Calculated properties

polar Pca2₁ phase of HfO₂ with 6.25 cat.% Y and 6.25 cat.% Nb, clamped to the polar phase's (001) plane at +2% biaxial strain, in its own lowest orientation, one quasi-random Hf28Y2Nb2O64 cell by r2SCAN+rVV10 => effective CN of Y 6.7, mean bond length at Y sites 2.271 Å, effective CN of Hf 6.6, mean bond length at Hf sites 2.138 Å, effective CN of Nb 6.2, mean bond length at Nb sites 2.041 Å